Computed values

Task: estimate the r²SCAN+rVV10 with HSE06 band edges result for a bilayer with WTeS on top of MoSeTe.
Answer: band offset CBM(top layer) − CBM(bottom layer) -0.893 eV

Q: What does r²SCAN+rVV10 with HSE06 band edges give for a bilayer with ZrSSe on top of PtTeS?
A: The band offset CBM(top layer) − CBM(bottom layer) is 0.274 eV.

Q: What does r²SCAN+rVV10 with HSE06 band edges give for Mo0.25W0.75S2 on MoS2?
A: The band offset CBM(top layer) − CBM(bottom layer) is 0.259 eV.

Q: What does r²SCAN+rVV10 with HSE06 band edges give for a bilayer with PtS2 on top of MoSSe?
A: The band offset CBM(top layer) − CBM(bottom layer) is -0.557 eV.

Task: estimate the r²SCAN+rVV10 with HSE06 band edges result for a bilayer with MoTe2 on top of phosphorene.
Answer: band offset CBM(top layer) − CBM(bottom layer) 0.0474 eV

Task: estimate the r²SCAN+rVV10 with HSE06 band edges result for a bilayer with HfSSe on top of WSTe (remark: unreliable, as it has next to no gap).
Answer: band offset CBM(top layer) − CBM(bottom layer) -1.49 eV

Q: What does r²SCAN+rVV10 with HSE06 band edges give for ZrSSe on Mo0.5W0.5Te2 (remark: unreliable, as it has next to no gap)?
A: The band offset CBM(top layer) − CBM(bottom layer) is -1.15 eV.

Q: What does r²SCAN+rVV10 with HSE06 band edges give for MoS2 on MoTeSe?
A: The band offset CBM(top layer) − CBM(bottom layer) is 0.0223 eV.

Task: estimate the r²SCAN+rVV10 with HSE06 band edges result for a bilayer with Mo0.75W0.25Se2 on top of Sb2Te2Se.
Answer: band offset CBM(top layer) − CBM(bottom layer) 0.657 eV

Task: estimate the r²SCAN+rVV10 with HSE06 band edges result for a bilayer with MoSe2 on top of ZrS2.
Answer: band offset CBM(top layer) − CBM(bottom layer) 1.13 eV

Q: What does r²SCAN+rVV10 with HSE06 band edges give for MoTe2 on PdS2?
A: The band offset CBM(top layer) − CBM(bottom layer) is 0.233 eV.

Q: What does r²SCAN+rVV10 with HSE06 band edges give for MoO3 on HfSeS (remark: unreliable, as it has next to no gap)?
A: The band offset CBM(top layer) − CBM(bottom layer) is -0.858 eV.